Calculated properties

We ran DFT-r2SCAN on AgH<sub>6</sub>Rb<sub>2</sub>Rh in P-3m1, #164 (-4.5% equibiaxial strain in (0001), other strain components zero) and found that its static dielectric constant is 7.5.
When scandium aluminate in P2<sub>1</sub>/m, #11 (+3% biaxial strain parallel to (100)) is calculated with r²SCAN+D3(BJ)-ATM, the static dielectric constant is 10.5.